We ran r2SCAN on PtPbSbO6 (P312, #149) and found that its calculated band gap is 0.00 eV.
We ran optPBE-vdW on SiP (R-3m, #166) and found that its lowest optical phonon at the zone centre (negative if imaginary) is 110.0 cm⁻¹.
We ran r2SCAN on GeCu2O4 (Fddd, #70) (-1% isotropic strain within the (110) plane) and found that its lowest optical phonon at the zone centre (negative if imaginary) is 109.9 cm⁻¹.
When Be2GePbP4 (I-4, #82) is calculated with HSE06, the calculated smallest direct gap is 1.314 eV.
When Na3SbS4 (P-43m, #215) is calculated with LAK (remark: doubtful), the hole mass (harmonic mean over directions) is 2.732 m_e.
When MoPd8 intermetallic (I4/mmm, #139) is calculated with EAM (force field), the lowest optical phonon at the zone centre (negative if imaginary) is 103.6 cm⁻¹.
When LaBiO2Se (P2_1/m, #11) is calculated with HSE06+BSE, the refractive index at 589 nm with excitons is 2.841.
We ran PBEsol on Ni4Au intermetallic (R-3m, #166) (P = 4 GPa) and found that its lowest optical phonon at the zone centre (negative if imaginary) is 60.72 cm⁻¹.